DFT results

We ran HSE06 with spin-orbit coupling where it matters, at 300 K on RhSCl (P6<sub>3</sub>mc) (carriers: electrons) and found that its electron density-of-states effective mass (HSE06) is 3.37 m0.
When Ni<sub>5</sub>AlP (P4/mmm) is calculated with r2SCAN meta-GGA, the bulk modulus is 206 GPa.
We ran r2SCAN meta-GGA on the (1 1 0) fcc PrH<sub>3</sub> surface and found that its γ<sub>surf</sub> is 0.81 J m⁻².
When the (11-20) surface of V3Se4 (P63/m) is calculated with r2SCAN meta-GGA, the γ<sub>surf</sub> is 0.49 J m⁻².
When Be<sub>2</sub>Sc<sub>3</sub>O<sub>2</sub>N<sub>3</sub> (Cmc2<sub>1</sub>) is calculated with r2SCAN meta-GGA, the bulk modulus is 201 GPa.
When CaBi<sub>2</sub>ZrS<sub>6</sub> (P-3m1) is calculated with r2SCAN meta-GGA, the volume is 25.8 Å3/atom.
We ran r2SCAN meta-GGA on the (11-20) BiGaO<sub>3</sub> surface (R3c) and found that its γ<sub>surf</sub> is 1.07 J m⁻².
When CuFeSc<sub>2</sub>O<sub>5</sub> (R3m) is calculated with r2SCAN+U, the magnetic moment per atom is 0.00 μB/atom.
When Co<sub>2</sub>Ni<sub>4</sub>N (Cmmm) is calculated with r2SCAN meta-GGA, the crystallographic density D<sub>x</sub> is 8.40 g cm⁻³, the energy relative to competing phases is 111 meV/atom, the atomisation energy per atom is 4.60 eV per atom and the electronic density of states at the Fermi level N(E<sub>F</sub>) is 0.78 per eV per atom.
We ran r2SCAN+U on Fe<sub>7</sub>Mo<sub>3</sub>O<sub>18</sub> (P4<sub>2</sub>/mcm) (remark: the magnetic order is undecided) and found that its largest atomic magnetic moment is 3.93 Bohr magnetons, its spontaneous magnetization is 0.14 T and its min(E<sub>non</sub>-FM) − E<sub>FM</sub> is -200 meV per magnetic atom.
When Zr<sub>2</sub>Mn<sub>5</sub>Sn<sub>3</sub> (P4/nmm) is calculated with r2SCAN meta-GGA (remark: the magnetic order is undecided), the largest atomic magnetic moment is 4.04 Bohr magnetons, the spontaneous magnetization is 0.43 T, the abs(P(E<sub>F</sub>)) is 25 % and the min(E<sub>non</sub>-FM) − E<sub>FM</sub> is -67 meV per magnetic atom.
When Ti7Mn8Sn5 (P4/m) is calculated with r2SCAN meta-GGA, the crystallographic density D<sub>x</sub> is 6.61 g cm⁻³, the energy relative to competing phases is 28 meV/atom, the atomisation energy per atom is 3.97 eV per atom and the electronic density of states at the Fermi level N(E<sub>F</sub>) is 0.78 per eV per atom.
When FeP3N6 (P43212) is calculated with r2SCAN+rVV10, the ΔE<sub>f</sub> is -0.47 eV per atom.
When MnFeXeF8 (P2/m) is calculated with r2SCAN+rVV10 (remark: the magnetic order is undecided), the largest atomic magnetic moment is 3.24 Bohr magnetons, the spontaneous magnetization is 0.06 T and the min(E<sub>non</sub>-FM) − E<sub>FM</sub> is -4 meV per magnetic atom.
We ran r2SCAN meta-GGA on ScW<sub>4</sub>B (Cmcm) (remark: the magnetic order is undecided) and found that its magnetic moment per atom is 0.11 μB/atom.
We ran r2SCAN meta-GGA on AcScHfO<sub>5</sub> (Pbam) and found that its magnetic moment per atom is 0.00 μB/atom.
When ZnGaSe<sub>2</sub> (Cmc2<sub>1</sub>) (NSP calculation) is calculated with r2SCAN+rVV10, the calculated direct gap E<sub>g</sub>^dir is 1.31 eV.
When AgRuF<sub>4</sub> (P2<sub>1</sub>/c) is calculated with LAK (remark: the magnetic order is undecided), the largest atomic magnetic moment is 0.63 Bohr magnetons, the spontaneous magnetization is 0.14 T and the min(E<sub>non</sub>-FM) − E<sub>FM</sub> is 1 meV per magnetic atom.
We ran r2SCAN meta-GGA on CaTi5Ag (P6/mmm) and found that its largest atomic magnetic moment is 1.10 Bohr magnetons, its spontaneous magnetization is 0.00 T, its abs(P(E<sub>F</sub>)) is 0.00 % and its min(E<sub>non</sub>-FM) − E<sub>FM</sub> is -32 meV per magnetic atom.
When Ga<sub>2</sub>IrO<sub>6</sub> (P321) is calculated with r2SCAN meta-GGA, the ΔE<sub>f</sub> is -1.41 eV per atom.
We ran HSE06 hybrid DFT on AgInS<sub>2</sub> (Pnma) and found that its calculated band gap is 1.28 eV. When AgInS2 (chalcopyrite, I-42d) is measured, the band gap is 1.9 eV (298 K, low-temperature form).
When BaNi2N2 (I4/mcm) is calculated with r2SCAN meta-GGA (remark: the magnetic order is undecided), the largest atomic magnetic moment is 0.39 Bohr magnetons, the spontaneous magnetization is 0.17 T, the abs(P(E<sub>F</sub>)) is 17 % and the min(E<sub>non</sub>-FM) − E<sub>FM</sub> is 0.0 meV per magnetic atom.
We ran r2SCAN meta-GGA on TiNbVIn (P4/mmm) and found that its volume is 17.6 Å3/atom.
We ran r2SCAN meta-GGA on Nb<sub>3</sub>Mn<sub>3</sub>AlSi<sub>2</sub> (P-62m) and found that its ΔE<sub>f</sub> is -0.46 eV per atom.
We ran r2SCAN meta-GGA on the (1 1 0) Hf<sub>2</sub>IrCu surface (Fm-3m) and found that its γ<sub>surf</sub> is 1.71 J m⁻².
We ran r2SCAN meta-GGA on CaPtGa2O5 (P21/m) and found that its volume is 11.8 Å3/atom.
We ran r2SCAN+U on MoSbO<sub>4</sub> (I4<sub>1</sub>md) and found that its volume is 12.0 Å3/atom.
We ran HSE06 hybrid DFT on SrLaMnTaO<sub>6</sub> (Pc) and found that its modulus of elasticity (HSE06) is 171 GPa, its elastic shear modulus μ at the HSE06 level is 65 GPa, its bulk modulus K at the HSE06 level is 148 GPa and its E/ρ is 24.4 GPa cm³/g.
We ran r2SCAN meta-GGA on the (3 1 2) Fe<sub>3</sub>CoAl<sub>4</sub> surface (I4/mmm) and found that its γ<sub>surf</sub> is 2.23 J m⁻².
When NiMnHTeO6 (P21) is calculated with r2SCAN+U, the magnetic moment per atom is 0.00 μB/atom.
When CoNi<sub>2</sub>P (P4<sub>2</sub>/n) is calculated with r2SCAN+rVV10, the volume is 10.7 Å3/atom.
We ran r2SCAN meta-GGA on BaBiAs2 (C2/m) and found that its crystallographic density D<sub>x</sub> is 6.57 g cm⁻³, its energy relative to competing phases is 33 meV/atom, its atomisation energy per atom is 3.21 eV per atom and its electronic density of states at the Fermi level N(E<sub>F</sub>) is 0.10 per eV per atom.